DFT results

- monoclinic HfO2 (P2_1/c, #14), nitrogen–tantalum complex (N_O–Ta_Hf), charge +1, spin 1/2, on the O site with 3 Hf at a mean 2.08 Å, about C1 symmetry, nucleus: Ta with 6 O at 1.94 to 2.17 Å and 1 N at 2.02 Å, part of the defect, 2.02 Å from the atom with the most spin: HSE (remark: transition-metal guests' couplings missed their lab check; this charge is never the stable one; the PAW potential made test molecules' isotropic parts too large; the isotropic part lacks core polarization; in a test radical the isotropic part was over 25% off the all-electron value) isotropic ¹⁸¹Ta hyperfine coupling a -74.5 MHz
- monoclinic ZrO2 (P21/c), Ta on Zr's site next to a vacancy of O, charge 0, spin 1/2, on the O site with 4 Zr at a mean 2.21 Å, about C1 symmetry, nucleus: Ta with 6 O at 2.03 to 2.22 Å, part of the defect and with the most spin: PBEsol on HSE06 geometries (remark: transition-metal guests' couplings missed their lab check; much of the isotropic part may be the PAW potential's error; the PAW potential made test molecules' isotropic parts too large; the orbital term is left out, and may be large; the isotropic part lacks core polarization) isotropic ¹⁸¹Ta hyperfine coupling a -134 MHz
- hafnium zirconium oxide HfZrO4 (Pc, #7), tantalum–vacancy complex (Ta_Hf–V_O), polar orthorhombic phase, Hf and Zr in alternate (001) planes, charge -2, spin 1/2, on the O site with 1 Hf and 2 Zr at a mean 2.11 Å, about C1 symmetry, nucleus: Ta with 5 O at 2.04 to 2.38 Å and 1 Zr at 2.83 Å, part of the defect and with the most spin: PBEsol on HSE06 geometries (remark: transition-metal guests' couplings missed their lab check; much of the isotropic part may be the PAW potential's error; the PAW potential made test molecules' isotropic parts too large; the orbital term is left out, and may be large; the isotropic part lacks core polarization) isotropic ¹⁸¹Ta hyperfine coupling a -13.5 MHz